| compound | space group | system | functional | remark | result | lab value |
|---|---|---|---|---|---|---|
| rhombohedral SnSi₉ | R3m | - | PET-MAD-S 1.6 (machine-learned potential) | without LO-TO splitting | highest-frequency Γ mode without LO–TO splitting 504 cm-1 | - |
| tetragonal TaWC₂ | P4/mmm | -1.2% isotropic strain within the (001) plane | DFT-PBEsol | - | relative change in the (001) interplanar spacing 0.436 % | - |
| cubic NaCsGeF₆ | F4̄3m | - | PBEsol+D3 | - | Voigt–Reuss–Hill shear modulus 15.96 GPa; isotropic Young's modulus in the Voigt–Reuss–Hill (VRH) scheme 41.72 GPa; c11 54.92 GPa; c12 26.55 GPa; c44 17.27 GPa | - |
| cuprite Cu₂O | - | +1.5% uniaxial strain parallel to [001] | DFT-r2SCAN | - | theoretical band gap 0.65 eV | unstrained Cu2O (Pn-3m): band gap = 2.1 eV (direct) |